DFT results

Task: estimate the HSE result for Y-doped wurtzite ZnO with Y on 12.5% of cation sites and charge-compensating vacancies on 6.25% of cation sites (no applied stress, one SQS realization with cell contents Zn39Y6O48) (remark: the same calculation in r2SCAN+rVV10 missed its lab check).
Answer: ε∞ (E ⊥ c) 3.66 and electronic dielectric constant along [0001] 3.73

Q: What does r²SCAN give for wurtzite ZnO with Cd on 25% of the cation sites ((0001) film at 0% biaxial strain, one quasi-random Zn36Cd12O48 cell) (remark: the same calculation in r2SCAN+rVV10 missed its lab check)?
A: The ε∞ (E ⊥ c) is 4.95 and the electronic dielectric constant along [0001] is 4.97.

Task: estimate the HSE result for wurtzite ZnO with S on 8.33% of the anion sites (stress-free, Zn48O44S4 cell) (remark: the same calculation in r2SCAN+rVV10 missed its lab check).
Answer: ε∞ (E ⊥ c) 3.90 and electronic dielectric constant along [0001] 4.02